Simulation summary

Compound	Symmetry	Functional	Result
Zr3Ta3FeGa2	P-62m	r2SCAN meta-GGA	imaginary part of the dielectric constant due to interband transitions at 3 eV 14; imaginary part of the dielectric constant due to interband transitions at 5 eV 13
Mg$_{2}$PdPt$_{3}$Si$_{4}$	P$\bar{4}$m2, No. 115	r2SCAN meta-GGA	imaginary part of the dielectric constant due to interband transitions at 0.5 eV 100; imaginary part of the dielectric constant due to interband transitions at 0.75 eV 44; imaginary part of the dielectric constant due to interband transitions at 1 eV 32; imaginary part of the dielectric constant due to interband transitions at 1.25 eV 23; imaginary part of the dielectric constant due to interband transitions at 1.5 eV 17; imaginary part of the dielectric constant due to interband transitions at 2 eV 15
Au4Ga	Cmmm	r2SCAN meta-GGA	imaginary part of the dielectric constant due to interband transitions at 3 eV 6.0; imaginary part of the dielectric constant due to interband transitions at 5 eV 5.2
cubic Mn3AuN	Pm-3m	r2SCAN meta-GGA	imaginary part of the dielectric constant due to interband transitions at 3 eV 14; imaginary part of the dielectric constant due to interband transitions at 5 eV 9.3
Sn$_{6}$TeSe$_{5}$	C2/m, No. 12	r2SCAN+rVV10	imaginary part of the dielectric constant due to interband transitions at 0.5 eV 18; imaginary part of the dielectric constant due to interband transitions at 0.75 eV 18; imaginary part of the dielectric constant due to interband transitions at 1 eV 25; imaginary part of the dielectric constant due to interband transitions at 1.25 eV 30; imaginary part of the dielectric constant due to interband transitions at 1.5 eV 37; imaginary part of the dielectric constant due to interband transitions at 2 eV 44
BaSr3Nb4O12	P4/mmm	r2SCAN meta-GGA	imaginary part of the dielectric constant due to interband transitions at 3 eV 0.67; imaginary part of the dielectric constant due to interband transitions at 5 eV 1.5
Zr$_{5}$Ru$_{4}$In	P4/mmm, No. 123	r2SCAN meta-GGA	imaginary part of the dielectric constant due to interband transitions at 3 eV 21; imaginary part of the dielectric constant due to interband transitions at 5 eV 14
Ti$_{7}$VN$_{8}$	Fm$\bar{3}$m, No. 225	r2SCAN meta-GGA	imaginary part of the dielectric constant due to interband transitions at 0.5 eV 84; imaginary part of the dielectric constant due to interband transitions at 0.75 eV 49; imaginary part of the dielectric constant due to interband transitions at 1 eV 38; imaginary part of the dielectric constant due to interband transitions at 1.25 eV 16; imaginary part of the dielectric constant due to interband transitions at 1.5 eV 11; imaginary part of the dielectric constant due to interband transitions at 2 eV 5.6
LaMgCuAg	F-43m	r2SCAN meta-GGA	imaginary part of the dielectric constant due to interband transitions at 3 eV 9.2; imaginary part of the dielectric constant due to interband transitions at 5 eV 6.6
CuAl$_{3}$	Pnma, No. 62	r2SCAN meta-GGA	imaginary part of the dielectric constant due to interband transitions at 0.5 eV 104; imaginary part of the dielectric constant due to interband transitions at 0.75 eV 88; imaginary part of the dielectric constant due to interband transitions at 1 eV 78; imaginary part of the dielectric constant due to interband transitions at 1.25 eV 72; imaginary part of the dielectric constant due to interband transitions at 1.5 eV 60; imaginary part of the dielectric constant due to interband transitions at 2 eV 41
In$_{2}$Po$_{3}$	Imm2, No. 44	r2SCAN+rVV10	imaginary part of the dielectric constant due to interband transitions at 0.5 eV 2.3; imaginary part of the dielectric constant due to interband transitions at 0.75 eV 3.1; imaginary part of the dielectric constant due to interband transitions at 1 eV 4.5; imaginary part of the dielectric constant due to interband transitions at 1.25 eV 6.1; imaginary part of the dielectric constant due to interband transitions at 1.5 eV 7.2; imaginary part of the dielectric constant due to interband transitions at 2 eV 11
NpRh$_{2}$Ge$_{2}$	I4/mmm, No. 139	r2SCAN meta-GGA	imaginary part of the dielectric constant due to interband transitions at 0.5 eV 38; imaginary part of the dielectric constant due to interband transitions at 0.75 eV 39; imaginary part of the dielectric constant due to interband transitions at 1 eV 30; imaginary part of the dielectric constant due to interband transitions at 1.25 eV 24; imaginary part of the dielectric constant due to interband transitions at 1.5 eV 20; imaginary part of the dielectric constant due to interband transitions at 2 eV 16
Pd$_{5}$AgTe	P4/mmm, No. 123	r2SCAN meta-GGA	imaginary part of the dielectric constant due to interband transitions at 0.5 eV 49; imaginary part of the dielectric constant due to interband transitions at 0.75 eV 47; imaginary part of the dielectric constant due to interband transitions at 1 eV 47; imaginary part of the dielectric constant due to interband transitions at 1.25 eV 31; imaginary part of the dielectric constant due to interband transitions at 1.5 eV 22; imaginary part of the dielectric constant due to interband transitions at 2 eV 19
Ta8Pt	Fmmm	r2SCAN meta-GGA	imaginary part of the dielectric constant due to interband transitions at 3 eV 15; imaginary part of the dielectric constant due to interband transitions at 5 eV 13
La$_{2}$PtAu	P2$_{1}$/m, No. 11	r2SCAN meta-GGA	imaginary part of the dielectric constant due to interband transitions at 0.5 eV 46; imaginary part of the dielectric constant due to interband transitions at 0.75 eV 29; imaginary part of the dielectric constant due to interband transitions at 1 eV 21; imaginary part of the dielectric constant due to interband transitions at 1.25 eV 19; imaginary part of the dielectric constant due to interband transitions at 1.5 eV 16; imaginary part of the dielectric constant due to interband transitions at 2 eV 9.7
Sr$_{3}$In$_{2}$Sn$_{3}$	Cmcm, No. 63	r2SCAN meta-GGA	imaginary part of the dielectric constant due to interband transitions at 0.5 eV 43; imaginary part of the dielectric constant due to interband transitions at 0.75 eV 31; imaginary part of the dielectric constant due to interband transitions at 1 eV 24; imaginary part of the dielectric constant due to interband transitions at 1.25 eV 18; imaginary part of the dielectric constant due to interband transitions at 1.5 eV 17; imaginary part of the dielectric constant due to interband transitions at 2 eV 25
LaZn$_{11}$Ge	C2/m, No. 12	r2SCAN meta-GGA	imaginary part of the dielectric constant due to interband transitions at 0.5 eV 82; imaginary part of the dielectric constant due to interband transitions at 0.75 eV 61; imaginary part of the dielectric constant due to interband transitions at 1 eV 57; imaginary part of the dielectric constant due to interband transitions at 1.25 eV 55; imaginary part of the dielectric constant due to interband transitions at 1.5 eV 49; imaginary part of the dielectric constant due to interband transitions at 2 eV 37
BaPt$_{3}$	R$\bar{3}$m, No. 166	r2SCAN meta-GGA	imaginary part of the dielectric constant due to interband transitions at 3 eV 6.7; imaginary part of the dielectric constant due to interband transitions at 5 eV 5.4
YbMnGe	Pnma, No. 62	r2SCAN meta-GGA	imaginary part of the dielectric constant due to interband transitions at 0.5 eV 42; imaginary part of the dielectric constant due to interband transitions at 0.75 eV 22; imaginary part of the dielectric constant due to interband transitions at 1 eV 16; imaginary part of the dielectric constant due to interband transitions at 1.25 eV 14; imaginary part of the dielectric constant due to interband transitions at 1.5 eV 16; imaginary part of the dielectric constant due to interband transitions at 2 eV 20
cubic Pd12CuB4	Im-3	r2SCAN meta-GGA	imaginary part of the dielectric constant due to interband transitions at 3 eV 10; imaginary part of the dielectric constant due to interband transitions at 5 eV 8.1
bcc hafnium metal	-	r2SCAN meta-GGA	imaginary part of the dielectric constant due to interband transitions at 0.5 eV 78; imaginary part of the dielectric constant due to interband transitions at 0.75 eV 20; imaginary part of the dielectric constant due to interband transitions at 1 eV 7.9; imaginary part of the dielectric constant due to interband transitions at 1.25 eV 5.9; imaginary part of the dielectric constant due to interband transitions at 1.5 eV 5.4; imaginary part of the dielectric constant due to interband transitions at 2 eV 5.1
YCu$_{2}$Ga$_{5}$	Immm, No. 71	r2SCAN meta-GGA	imaginary part of the dielectric constant due to interband transitions at 3 eV 17; imaginary part of the dielectric constant due to interband transitions at 5 eV 6.5
Sc$_{2}$Ti$_{3}$Zn$_{2}$	R3m, No. 160	r2SCAN meta-GGA	imaginary part of the dielectric constant due to interband transitions at 0.5 eV 57; imaginary part of the dielectric constant due to interband transitions at 0.75 eV 52; imaginary part of the dielectric constant due to interband transitions at 1 eV 37; imaginary part of the dielectric constant due to interband transitions at 1.25 eV 29; imaginary part of the dielectric constant due to interband transitions at 1.5 eV 29; imaginary part of the dielectric constant due to interband transitions at 2 eV 21
Zn$_{7}$Al$_{3}$	C2/m, No. 12	r2SCAN meta-GGA	imaginary part of the dielectric constant due to interband transitions at 0.5 eV 96; imaginary part of the dielectric constant due to interband transitions at 0.75 eV 25; imaginary part of the dielectric constant due to interband transitions at 1 eV 11; imaginary part of the dielectric constant due to interband transitions at 1.25 eV 5.9; imaginary part of the dielectric constant due to interband transitions at 1.5 eV 4.1; imaginary part of the dielectric constant due to interband transitions at 2 eV 7.0
Y$_{3}$Mg$_{3}$Cu$_{2}$Ga	P$\bar{6}$2m, No. 189	r2SCAN meta-GGA	imaginary part of the dielectric constant due to interband transitions at 3 eV 8.6; imaginary part of the dielectric constant due to interband transitions at 5 eV 6.1
La$_{3}$IrAl$_{3}$Sn$_{2}$	P$\bar{6}$2m, No. 189	r2SCAN meta-GGA	imaginary part of the dielectric constant due to interband transitions at 0.5 eV 9.5; imaginary part of the dielectric constant due to interband transitions at 0.75 eV 12; imaginary part of the dielectric constant due to interband transitions at 1 eV 19; imaginary part of the dielectric constant due to interband transitions at 1.25 eV 20; imaginary part of the dielectric constant due to interband transitions at 1.5 eV 27; imaginary part of the dielectric constant due to interband transitions at 2 eV 21
HfTiAs$_{2}$Te$_{2}$	Imm2, No. 44	r2SCAN meta-GGA	imaginary part of the dielectric constant due to interband transitions at 0.5 eV 26; imaginary part of the dielectric constant due to interband transitions at 0.75 eV 22; imaginary part of the dielectric constant due to interband transitions at 1 eV 27; imaginary part of the dielectric constant due to interband transitions at 1.25 eV 39; imaginary part of the dielectric constant due to interband transitions at 1.5 eV 24; imaginary part of the dielectric constant due to interband transitions at 2 eV 18
MgCu2Ga4	C2/m	r2SCAN meta-GGA	imaginary part of the dielectric constant due to interband transitions at 3 eV 13; imaginary part of the dielectric constant due to interband transitions at 5 eV 5.0
YMgAl$_{3}$	Cmcm, No. 63	r2SCAN meta-GGA	imaginary part of the dielectric constant due to interband transitions at 0.5 eV 70; imaginary part of the dielectric constant due to interband transitions at 0.75 eV 60; imaginary part of the dielectric constant due to interband transitions at 1 eV 38; imaginary part of the dielectric constant due to interband transitions at 1.25 eV 33; imaginary part of the dielectric constant due to interband transitions at 1.5 eV 33; imaginary part of the dielectric constant due to interband transitions at 2 eV 28
La4PdIn	C2/c	r2SCAN meta-GGA	imaginary part of the dielectric constant due to interband transitions at 3 eV 8.2; imaginary part of the dielectric constant due to interband transitions at 5 eV 5.5
tetragonal DyCu2Si2	I4/mmm	r2SCAN meta-GGA	imaginary part of the dielectric constant due to interband transitions at 3 eV 15; imaginary part of the dielectric constant due to interband transitions at 5 eV 9.9
EuRu$_{2}$Ge$_{2}$	I4/mmm, No. 139	r2SCAN meta-GGA	imaginary part of the dielectric constant due to interband transitions at 0.5 eV 47; imaginary part of the dielectric constant due to interband transitions at 0.75 eV 34; imaginary part of the dielectric constant due to interband transitions at 1 eV 25; imaginary part of the dielectric constant due to interband transitions at 1.25 eV 16; imaginary part of the dielectric constant due to interband transitions at 1.5 eV 13; imaginary part of the dielectric constant due to interband transitions at 2 eV 15